Computed values

* Ti$_{36}$Si$_{24}$N$_{40}$ in the amorphous state, melt-quench model: PBEsol (remark: not fully relaxed; a learned potential made the glass) density d 3.95 g/cm^3
* cation-deficient wurtzite Zn$_{0.67}$Mg$_{0.33}$O with 4.17% of cation sites vacant to compensate Ge on 4.17% of cation sites, relaxed lattice parameters and positions (zero stress), one Zn$_{28}$Mg$_{16}$Ge$_{2}$O$_{48}$ SQS, no configurational averaging: r²SCAN+rVV10 volumetric mass density 4.634 g/cm^3, effective polar phonon frequency normal to the c axis 422 cm⁻¹, effective polar phonon frequency along the c axis 378 cm⁻¹